Calculated properties

CuCdCr4O8 [I-4m2] by r2SCAN+U -> cell volume per atom 10.8 A^3/atom
CsSnIO6 [P312] by r²SCAN -> cell volume per atom 18.4 A^3/atom
monoclinic Tl5I6 [C2/m, monoclinic] by r2SCAN+rVV10 -> cell volume per atom 41.8 A^3/atom
monoclinic C8H4CaO4 [P2_1/c, monoclinic] by r2SCAN+rVV10 -> cell volume per atom 11.7 A^3/atom
hexagonal CeReH9 [P6_3/mmc, hexagonal] by r²SCAN -> cell volume per atom 8.5 A^3/atom
tetragonal ScRu4ZnGa2 [P4/mmm, tetragonal] by r²SCAN -> cell volume per atom 14.2 A^3/atom
monoclinic Sc2CoSi2 [C2/m, monoclinic] by r²SCAN -> cell volume per atom 16.1 A^3/atom
orthorhombic Ba2CuZrS5 [Cmc2_1, orthorhombic] by r2SCAN+rVV10 -> cell volume per atom 24.3 A^3/atom
monoclinic BaPd(NO2)4·H2O [P2_1/c, monoclinic] by r²SCAN -> cell volume per atom 12.9 A^3/atom
NiPtBi4 [P21/c] by r2SCAN+rVV10 -> cell volume per atom 24.2 A^3/atom
monoclinic Y6RuIn3 [P2_1/m, monoclinic] by r²SCAN -> cell volume per atom 26.4 A^3/atom
monoclinic CsTlPuTe3 [P2_1/m, monoclinic] by r2SCAN+rVV10 -> cell volume per atom 39.6 A^3/atom
tetragonal ZrTi4Ir5 [P4/mmm, tetragonal] by r²SCAN -> cell volume per atom 15.4 A^3/atom
tetragonal Ba2MgAg4Al3 [P-4m2, tetragonal] by r²SCAN -> cell volume per atom 24.3 A^3/atom
tetragonal Y2RuPt [P4/mmm, tetragonal] by r²SCAN -> cell volume per atom 20.2 A^3/atom
YPt2Al5 [Immm] by r²SCAN -> cell volume per atom 17.8 A^3/atom
triclinic C13H12BF2N3 [P-1, triclinic] by r2SCAN+rVV10 -> cell volume per atom 9.1 A^3/atom
Rb2LiTaTe4 [Fddd] by r2SCAN+rVV10 -> cell volume per atom 38.1 A^3/atom
rhombohedral InTiTe2 [R3m, rhombohedral] by r2SCAN+rVV10 -> cell volume per atom 27.5 A^3/atom
monoclinic K3CeSb2Te6 [C2/m, monoclinic] by r2SCAN+rVV10 -> cell volume per atom 36.1 A^3/atom
tetragonal Pt2ZnIn [P4/mmm, tetragonal] by r²SCAN -> cell volume per atom 15.8 A^3/atom
orthorhombic Cs2PuO3 [Cmc2_1, orthorhombic] by r2SCAN+U -> cell volume per atom 23.9 A^3/atom
In4SnTe7 [Pmn21] by r2SCAN+rVV10 -> cell volume per atom 37.7 A^3/atom
cubic NaYPd6O8 [Pm-3, cubic] by r²SCAN -> cell volume per atom 11.9 A^3/atom
Ni2Sn2Sb [P21/m] by r²SCAN -> cell volume per atom 18.8 A^3/atom
tetragonal MoZnAl2 [I4/mmm, tetragonal] by r²SCAN -> cell volume per atom 14.6 A^3/atom
monoclinic Sc6PtP2S3 [C2/m, monoclinic] by r²SCAN -> cell volume per atom 18.6 A^3/atom
triclinic (NH4)2Cu2P6O18·8H2O [P-1, triclinic] by r2SCAN+rVV10 -> cell volume per atom 9.1 A^3/atom
rhombohedral ZrV6Sn4 [R-3m, rhombohedral] by r²SCAN -> cell volume per atom 17.4 A^3/atom
YIrGe [P-62m] by r²SCAN -> cell volume per atom 18.4 A^3/atom
tetragonal Ta4Ni5Sn5 [I-4, tetragonal] by r²SCAN -> cell volume per atom 18.5 A^3/atom
tetragonal CaMg8Rh4 [I4/mmm, tetragonal] by r²SCAN -> cell volume per atom 18.4 A^3/atom